Compound  Space group  Method  Result
La6Co2Pd  P-31m  r2SCAN+rVV10  net spin moment 0.00 μB per atom
Ce₃PuRb₃S₈  No. 166  r2SCAN+rVV10  Pu–S nearest-neighbor distance 2.77 Å; Ce–S nearest-neighbor distance 2.83 Å; Rb–S nearest-neighbor distance 3.34 Å
C14H12O3  P-1  r2SCAN+rVV10  electron effective mass m* 3.40 m_0
YHfIn6  P4/mmm  r2SCAN  formation energy per atom -0.34 eV atom⁻¹
Ba2AgZn3Sb4  P-4m2  r2SCAN+rVV10  ε2^inter(3 eV) 19; ε2^inter(5 eV) 6.5
Ag₂AlLa₄Zn  No. 166  r2SCAN  La 5d PDOS per atom integrated over occupied states 2.3; normalized first moment of the occupied La 5d projected density of states about EF -1.66 eV; La 4f PDOS per atom integrated over occupied states 0.1; normalized first moment of the occupied La 4f projected density of states about EF -1.22 eV; Ag 4d PDOS per atom integrated over occupied states 9.7; normalized first moment of the occupied Ag 4d projected density of states about EF -4.98 eV
GdCuGa3  I4mm  r2SCAN  compression modulus 93 GPa
MgMnSn₄  No. 140  r2SCAN  largest spin magnetic moment in an atom-centered sphere 3.63 Bohr magnetons